We ran a mean-field microkinetic model on RPBE//rev-vdW-DF2 (worse than guessing on published processes) on thermal ALD, film: RhAl, starting surface: RhAl(110), mixed Al/Rh termination, pulse sequence: RhF6, AlI3, H2 (doses: 10 Pa for 2 s then 100 Pa for 10 s then 100 Pa for 10 s, with 5 s purges) (remark: this model missed its lab check; saturation is unsure, as dense layers rebuild the surface; a dose's limit may be the assumed depth at some temperatures) and found that its ALD window start temperature (temperature scan 50 to 400 °C) is 200 °C and its T_max of the ALD window (temperature scan from 50 to 400 °C) is 400 °C.
We ran optB88-vdW//rev-vdW-DF2 on atomic O on C-precovered Ir(111) (3.9 C/nm²) (supercell area of 1.03 nm²) (remark: the same calculation in rev-vdW-DF2 missed its lab check on clean surfaces; the search may have missed a lower arrangement of the layer) and found that its formation energy referenced to gas-phase H2O and H2 is 0.85 eV and its ΔΔE_ads vs. clean surface (positive = weaker binding) is 0.45 eV.
We ran ωB97X-D3(BJ) on gaseous GeCl3(StBu)⁻ (doublet, anion of: (tert-butanethiolato)trichlorogermane) and found that its Hirshfeld charge on Ge is 0.22 e, its least positive Hirshfeld partial charge among the chlorine atoms is -0.34 e, its most positive stockholder (Hirshfeld) charge of any Cl atom is -0.26 e, its Hirshfeld charge on the tert-butanethiolato ligand is -0.28 e, its Ge Hirshfeld spin population is 0.41 and its minimum Cl atomic spin population (Hirshfeld) is 0.07.
We ran r²SCAN on a F-for-O substitution in alpha-quartz SiO2 (charge +1, C1 symmetry, atom: the defect's F, with 2 Si as neighbours) and found that its largest principal self-force constant with all other atoms frozen is 20.7 eV/Å², its second-largest eigenvalue of the single-atom Hessian (all other atoms frozen) is 7.50 eV/Å² and its lowest eigenvalue of the single-atom Hessian (all other atoms frozen) is 4.28 eV/Å².
We ran r2SCAN-D4//ωB97X-D3(BJ) on the gas-phase electron-impact dissociative ionization Rh(CO) + e⁻ → CO⁺ + Rh + 2e⁻ (remark: not checked against measurements; a ground state's spin is unsure; an atom's spin-orbit lowering may be too small) and found that its thermochemical threshold at 0 K is 16.25 eV.
When the reaction [C2H3O2]* + AlMe2(OiPr) → Me* + [C2H3O2]AlMe(OiPr)* (AlMe2(OiPr) = isopropoxodimethylaluminium) at a full inhibitor layer of acetic acid (bound by AcOH + OH* → C2H3O2* + H2O; 5.4 per nm²), less one molecule per cell, on a-Al2O3 with a surface OH coverage of 7.2 per nm² (1.11 nm² supercell, gas pressure 10 Pa) is calculated with transition-state theory on r2SCAN+rVV10 (remark: not checked against measurements; an unconfirmed saddle; one patch of a glass that a learned potential made; the reference layer relaxed to a lower form; the slab has a lower form; with estimated vibrations), the log10 of the first-order pre-exponential factor for reaction of the adsorbed species in s⁻¹ at 250 °C is 13.1 and the base-10 logarithm of the unimolecular rate constant from the adsorbed state in s⁻¹ at 250 °C is -7.3.
When an Y-for-Zn substitution in GaInZnO4 [R3m] is calculated with HSE (remark: a further charge may be stable; this method missed its lab check), the highest stable charge q is 1 e and the lowest stable charge state is 0.00 e.
When MoCl5 adsorbed on a full inhibitor layer of benzenethiol (bound by PhSH → C6H5* + S* + ½ H2; 2.0 per nm²), less one molecule per cell, on clean (110) surface of molybdenum (surface cell area 1.54 nm²) is calculated with transition-state theory on rev-vdW-DF2//r2SCAN+rVV10 (remark: not checked against measurements; with estimated vibrations), the Arrhenius activation energy for molecular desorption (400 °C) is 6.12 eV, the log10 of the molecular desorption rate constant in s⁻¹ at 250 °C is -40.9, the log10 of the molecular desorption rate constant in s⁻¹ at 400 °C is -27.8 and the log10 of the molecular desorption rate constant in s⁻¹ at 550 °C is -19.4.